[r²SCAN] Rb₃Rh₂O₆ (R3̄): NN Rh–O separation = 1.98 angstrom, NN Rb–O separation = 2.76 angstrom
[r²SCAN] ScNbRh₂Bi₂ (Pmn2₁): average electron effective mass = 0.83 mₑ
[r²SCAN] TlCuZrSe2S (Cmcm): ΔE(VB1–VB2) = 0.17 eV
[r²SCAN] YMgB₁₄ (Imma): product of resistivity and electron mean free path along the least favourable axis = 61.8 ×10⁻¹⁶ Ω m²
[r²SCAN+rVV10] AgBi₅Se₈ (F4̄3m): incompressibility = 51 GPa
[HSE06] TlCrBr4 (C2/c): calculated minimum direct band gap = 2.27 eV, calculated electronic band gap Eg with SOC included = 2.23 eV
[r²SCAN+rVV10 shifted to the HSE06 gap] In₄SnS₇ (Pc): long-wavelength limit of the optical refractive index n∞ = 2.38, high-frequency relative permittivity = 5.64, refractive index at 589 nm = 2.54, long-wavelength birefringence = 0.062, double refraction for 589 nm light = 0.087, photon energy at which the direct absorption coefficient reaches 1 μm⁻¹ = 2.88 eV
[r²SCAN] Ca6Au5As (Immm): free-carrier plasma energy without interband screening = 3.82 eV, minimum unscreened plasma energy over polarizations = 2.96 eV, first (lowest) plasmon energy = 10.74 eV, −Re(ε)/Im(ε) at a wavelength of 633 nm = 0.39, solar absorptance αs (opaque) = 41 %, T_lum (film thickness 10 nm) = 38 %
[r²SCAN] Nb12ZnAl3 (Pmmm): nearest-neighbour spacing d(Nb–Nb) = 2.55 angstrom, NN Nb–Al separation = 2.88 angstrom, NN Nb–Zn separation = 2.89 angstrom
[r²SCAN] CoPd (Cmmm): average Bader volume of Co = 10.8 Å3, average Bader volume of Pd = 15.7 Å3
[r²SCAN+rVV10] C₂₂H₂₂CoN₄O₆ (P1̄): energy above the convex hull = 194 meV atom⁻¹, cohesive energy (E_coh) = 5.02 eV per atom, crystallographic density Dx = 1.53 g/cc
[r²SCAN] Ba₂PtGe (Amm2): calculated electronic band gap Eg with SOC included = 0.00 eV
[r²SCAN] ZrAlSb2 (Amm2): mean imaginary part of the interband dielectric function from 800 to 2500 nm = 23
[r²SCAN] Co₃PdGa₄ (Pmmm): shear modulus μ = 70.9 GPa, Young's modulus = 187 GPa, lateral contraction ratio ν = 0.32, crystallographic density Dx = 9.32 g/cc, K = 170 GPa, elastic anisotropy index Aᵁ = 0.73
[r²SCAN+rVV10 shifted to the HSE06 gap] HgNp2Br8 (C2/m): long-wavelength limit of the optical refractive index n∞ = 2.56, high-frequency relative permittivity = 6.53, refractive index at 589 nm = 2.16, long-wavelength birefringence = 0.541, double refraction for 589 nm light = 0.425, photon energy at which the direct absorption coefficient reaches 1 μm⁻¹ = 0.86 eV
[r²SCAN] MgCo₃Si₇ (R3̄c): mean Bader charge on magnesium atoms = 1.67 e, mean Bader charge on cobalt atoms = -0.92 e, mean Bader charge on silicon atoms = 0.16 e